## P2Se4Zr5 (space group No. 12), neutral selenium-site vacancy (V_{Se}) (3-fold site), 33-site supercell, all Δμ = 0 relative to the elemental phases
rVV10 results
defect formation energy: 2.81 eV

## Al3Hf3PdRh2 (space group No. 157), neutral hafnium-on-aluminum antisite (Hf_{Al}), 27-site supercell, all Δμ = 0 relative to the elemental phases
DFT-PBEsol results
defect formation energy: 1.40 eV

## ordered ZnSe0.75Te0.25 (space group No. 25), neutral tellurium-site vacancy (V_{Te}), 32-site supercell, all Δμ = 0 relative to the elemental phases
HSE06+D3(BJ) results
remark: doubtful: it includes the strain energy of another functional's geometry
defect formation energy: 2.48 eV

## Ni2Si2Ti (space group No. 139), neutral nickel-site vacancy (V_{Ni}), 25-site supercell, all Δμ = 0 relative to the elemental phases
BEEF-vdW results
remark: doubtful: it includes the strain energy of another functional's geometry
defect formation energy: 1.07 eV

## Sn2Zn (space group No. 225), neutral tin self-interstitial (Sn_{i}), supercell size: 24 atoms, chemical potential limit: Sn-rich
r²SCAN+SOC results
remark: doubtful
defect formation energy: 2.00 eV

## Ti2ZnSn (space group P4/mmm), neutral Ti vacancy, 32-atom cell, from the pure elements
PET-MAD-S 1.6 (machine-learned potential) results
defect formation energy: 1.45 eV

## Al3As2Ga3P4 (space group No. 8), neutral aluminum-site vacancy (V_{Al}) (next to 3 As and 1 P), 36-site supercell, all Δμ = 0 relative to the elemental phases
DFT (LDA) results
remark: doubtful: it includes the strain energy of another functional's geometry
defect formation energy: 4.18 eV

## ordered Hf0.5Ti0.5NbO4 (space group No. 25), neutral niobium-site vacancy (V_{Nb}) (site 2 of 2), 24-site supercell, all Δμ = 0 relative to the elemental phases
DFT-PBEsol results
defect formation energy: 5.07 eV